Calculated properties

GaAgCu4 (Cmmm, no. 65), on the lattice of Au4AgGa by r2SCAN+rVV10 => density of states within about 0.2 eV of the Fermi energy 0.336 states/eV per atom
Ti3Nb3Ge4 (Amm2), +2% biaxial strain in the (001) plane by DFT (r2SCAN) => density of states within about 0.2 eV of the Fermi energy 0.363 states/eV per atom, strain energy Es 10.79 meV per atom, average in-plane normal stress (+ tensile, − compressive) 5.387 GPa
Zr2MnIr2RuAl2 (P-4m2) by hybrid DFT (HSE06) => density of states within about 0.2 eV of the Fermi energy 0.238 states/eV per atom, spin polarization around the Fermi energy -25.73 %, maximum site-projected spin moment 4.388 Bohr magnetons
SnNiCu2 (R3m, no. 160), at 10 GPa by MS1 => density of states within about 0.2 eV of the Fermi energy 0.387 states/eV per atom
AgLuP2 (P4/nmm, no. 129) by DFT (PBEsol) => density of states within about 0.2 eV of the Fermi energy 0.313 states/eV per atom
bcc Sb, at 1 GPa by MN15-L => density of states within about 0.2 eV of the Fermi energy 0.601 states/eV per atom, average Fermi velocity 14.79 10⁵ m/s
Ti3HfSi2Ge2 (Pm, no. 6), +0.5% uniaxial strain along [001] by DFT (r2SCAN) => density of states within about 0.2 eV of the Fermi energy 0.285 states/eV per atom, strain energy Es 0.193 meV per atom, uniaxial stress σ (positive in tension) 0.827 GPa
Ti3Pd5 (P4/mmm), at 10 GPa by vdW-DF3-opt1 => density of states within about 0.2 eV of the Fermi energy 0.641 states/eV per atom
In3MgBa (I-4m2, no. 119) by HSEsol => density of states within about 0.2 eV of the Fermi energy 0.268 states/eV per atom
Ni2AgSn6 (C2/m), +1.5% biaxial strain in the (001) plane, other dimensions held by vdW-DF-cx => density of states within about 0.2 eV of the Fermi energy 0.474 states/eV per atom
Co4W2Nb (I4mm, no. 107), on the lattice of NbW2Mo4 by DFT-LDA => density of states within about 0.2 eV of the Fermi energy 2.142 states/eV per atom, spin polarization around the Fermi energy -40.51 %, maximum site-projected spin moment 1.842 Bohr magnetons
Ag7Pt3 (C2/m, no. 12) by DFT (r2SCAN) => density of states within about 0.2 eV of the Fermi energy 0.328 states/eV per atom